According to HSE06, GaCdBi2 in Fm-3m (remark: doubtful) has a density of states within about 0.2 eV of the Fermi energy of 0.414 states/eV per atom and an average Fermi velocity of 10.72 10⁵ m/s.
According to r2SCAN-L, Ti2ZnN MAX phase (under +3.38% shear between [0001] and [11-20]) has a density of states within about 0.2 eV of the Fermi energy of 0.542 states/eV per atom.
According to r2SCAN, In3PAs2 in P4/mmm, no. 123 (constrained to the In3PSb2 lattice) has a density of states within about 0.2 eV of the Fermi energy of 0.644 states/eV per atom.
According to r2SCAN, Mn3O in P6322, no. 182 (constrained to the Mn3N lattice) has a density of states within about 0.2 eV of the Fermi energy of 0.691 states/eV per atom, a spin polarization ratio near the Fermi energy of 60.82 % and a maximum atom-resolved spin moment of 3.356 μ_B.